{"compound": "tetragonal Nb2YPmO8", "space_group": "I-4", "method": "r2SCAN", "formation energy from the elements [eV/atom]": -3.44}
{"compound": "Ca2Ir4ZnGa3", "space_group": "P-4m2", "method": "r2SCAN", "EFG Vzz (Ca) [×10²¹ V/m²]": 0.20, "asymmetry parameter η of the Ca EFG tensor": 0.23, "unsigned quadrupole coupling constant (QCC) of Ca [MHz]": 0.196, "max. NQR freq. (Ca) [MHz]": 0.042, "EFG Vzz (Zn) [×10²¹ V/m²]": -0.14, "asymmetry parameter η of the Zn EFG tensor": 0.00}